compound, symmetry, functional, remark, result
As1 Bi3 Se2 Te4, "Cm, no. 8", PET-OMat-S+D3(BJ) (machine-learned potential), -, bulk modulus 34 GPa
Ga1 Ta1, "Cmmm, no. 65", HSE06, doubtful, average DOS within approximately ±0.2 eV of the Fermi level 0.347 states/eV per atom